First-principles data

DFT (r2SCAN) gives the (110) surface of HfZrTi2N4 (P4mm) (6.6 Å film) a mean distance to the nearest neighbour of 2.103 Å, a distance between the film's outermost nuclei of 4.689 Å and a shortest distance between two atoms of 1.977 Å.